Computed values

1. AgCuGa2TeS3 [Cm]: GGA-PBEsol polycrystalline transverse sound velocity 2.218 km/s, Debye temperature (elastic) 266.9 K
2. La2AlSn [Amm2]: GGA-PBEsol polycrystalline transverse sound velocity 2.093 km/s, Debye temperature (elastic) 224.5 K
3. Li3CoNi5Ge3 [Imm2]: PET-OMat-S (machine-learned potential) polycrystalline transverse sound velocity 2.229 km/s, Debye temperature (elastic) 333.7 K
4. SrCaW2O8 [I-4]: GGA-PBEsol polycrystalline transverse sound velocity 2.264 km/s, Debye temperature (elastic) 315.9 K
5. Li2GeSiS4 [Fmm2]: GGA-PBEsol polycrystalline transverse sound velocity 2.682 km/s, Debye temperature (elastic) 330.2 K
6. Ag2SiSTe2 [Cmc2_1]: GGA-PBEsol polycrystalline transverse sound velocity 1.607 km/s, Debye temperature (elastic) 182.4 K
7. La3AsPSe [C2/c]: SevenNet-0 (machine-learned potential) polycrystalline transverse sound velocity 2.196 km/s, Debye temperature (elastic) 239.3 K
8. CdRuF6 [R-3]: GGA-PBEsol polycrystalline transverse sound velocity 1.677 km/s, Debye temperature (elastic) 228.7 K
9. AgCuCdGeSe3S [P1]: GGA-PBEsol polycrystalline transverse sound velocity 1.888 km/s, Debye temperature (elastic) 221.8 K
10. Be6Te5O [P31m]: PET-OMAD-S (machine-learned potential) polycrystalline transverse sound velocity 2.950 km/s, Debye temperature (elastic) 366.3 K
11. Mg2SiGeSe6 [R3]: SevenNet-0 (machine-learned potential) polycrystalline transverse sound velocity 1.716 km/s, Debye temperature (elastic) 205.0 K
12. Zr3Pt3GeSi2 [Imm2]: GGA-PBEsol polycrystalline transverse sound velocity 2.628 km/s, Debye temperature (elastic) 329.4 K
13. Ti2Au2InGa3 [Fmmm]: PET-MAD-S 1.6 (machine-learned potential) polycrystalline transverse sound velocity 1.998 km/s, Debye temperature (elastic) 260.5 K
14. BaAsO3 [Fm-3m]: GGA-PBEsol polycrystalline transverse sound velocity 3.479 km/s, Debye temperature (elastic) 491.4 K
15. HgGaAlTe2SSe [P1]: SevenNet-l3i5+D3(BJ) (machine-learned potential) polycrystalline transverse sound velocity 1.652 km/s, Debye temperature (elastic) 181.2 K
16. Ba2SnPbO6 [R3]: MACE-MPA-0 (machine-learned potential) polycrystalline transverse sound velocity 2.136 km/s, Debye temperature (elastic) 274.3 K